Calculated properties

Within r²SCAN + spin-orbit coupling, conduction electrons in SrPtSi (P213) (remark: The undoped crystal's own electrons and holes change the coefficient by 10 μV/K or more up to 10²¹ per cm³ at 300 K, up to 10²¹ at 600 K and up to 10²¹ at 900 K, and the second set's often at heavier doping and lower temperature too. Those values, of which some even have their sign reversed, hang on the overlap, and on giving electrons and holes the same relaxation time. HSE06 gives these bands no gap) is found to have a Seebeck coefficient at 900 K (doping 1e+18 per cm³) of 20 μV/K, a Seebeck coefficient at 900 K (doping 1e+19 per cm³) of 20 μV/K, a Seebeck coefficient at 900 K (doping 1e+20 per cm³) of 20 μV/K and a Seebeck coefficient at 900 K (doping 1e+21 per cm³) of 19 μV/K. RbFe3(SeO4)2(OH)6 (R-3m) was studied in r²SCAN+U (remark: without LO-TO splitting), where its highest zone-center phonon equals 3604 cm-1. Within r²SCAN + spin-orbit coupling, holes in CaRh2O4 (Fd-3m) (remark: The undoped crystal's own electrons and holes change the coefficient by 10 μV/K or more up to 10¹⁸ per cm³ at 900 K, and the second set's often at heavier doping and lower temperature too. Those values hang on the gap, and on giving electrons and holes the same relaxation time. r2SCAN usually makes a gap too narrow. HSE06 gives these bands a gap of 3.12 eV) is found to have a Seebeck coefficient at 900 K (doping 1e+18 per cm³) of 806 μV/K, a Seebeck coefficient at 900 K (doping 1e+19 per cm³) of 641 μV/K, a Seebeck coefficient at 900 K (doping 1e+20 per cm³) of 443 μV/K and a Seebeck coefficient at 900 K (doping 1e+21 per cm³) of 246 μV/K. nabimusaite (KCa12Si4O18(SO4)2F) was studied in HSE, where its electronic permittivity equals 2.73, its refractive index equals 1.65, its birefringence equals 0.015, its reflectance below the gap equals 0.060 and its electronic polarisability equals 53.2 Å³ per formula unit. Holes in La2GeMoO8 (I-4) was studied in r²SCAN + spin-orbit coupling (remark: The holes are so heavy that they may hop rather than move in bands, which the calculation assumes), where its Seebeck coefficient at 300 K (doping 1e+18 per cm³) equals 782 μV/K, its Seebeck coefficient at 300 K (doping 1e+19 per cm³) equals 583 μV/K, its Seebeck coefficient at 300 K (doping 1e+20 per cm³) equals 385 μV/K and its Seebeck coefficient at 300 K (doping 1e+21 per cm³) equals 190 μV/K. Within r²SCAN, NaLiNb2Se4 (P-3m1) (at 600 K) is found to have a median free path (heat carriers) of 12 nm, a median speed (heat carriers) of 2.4 km/s and a median lifetime (heat carriers) of 5.5 ps. Within r²SCAN + spin-orbit coupling, holes in SrTi(AsO4)2 (C2/m) is found to have a highest power factor over relaxation time (300 K) of 14 ×10¹⁰ W/(m K² s), a highest power factor over relaxation time (600 K) of 24 ×10¹⁰ W/(m K² s) and a highest power factor over relaxation time (900 K) of 32 ×10¹⁰ W/(m K² s). Within r²SCAN+U and HSE06, Al4V2O9 (P-3c1) is found to have an electronic permittivity of 3.73, a refractive index of 1.93, a birefringence of 0.047, a reflectance below the gap of 0.101, an electronic polarisability of 15.5 Å³ per formula unit and a highest polar longitudinal frequency of 847 cm-1.